First-principles data

Compound, System, Theory, Remark, Zero-point vibrational energy (ZPVE) correction to the barrier height from the adsorbed state [eV], Zero-point energy correction to the TS energy with respect to the isolated reactants [eV], "ΔE_ZPE (coadsorption of both molecules, before reaction) [eV]", Zero-point energy correction to the reaction energy from separated reactants to separated products [eV]
noncrystalline SiO2 with a mixed termination of Me3SiO (2.1 per nm²) and OH (2.1 per nm²), "etch step (*O)3Si(OSi(CH3)3) + HF(g) + NH3(g) → (*O)2SiF(OSi(CH3)3) + *OH + NH3(g) (HF breaking the Si-O back bond, with NH3 as the proton's relay), Si site with initial Si-O bond lengths of 1.59, 1.61, 1.65 and 1.65 Å, cleavage of the 1.61 Å bond, 1.45 nm² surface cell", r²SCAN+rVV10, one patch of a glass that a learned potential made; one site of one small amorphous model, 0.00, 0.16, 0.15, 0.09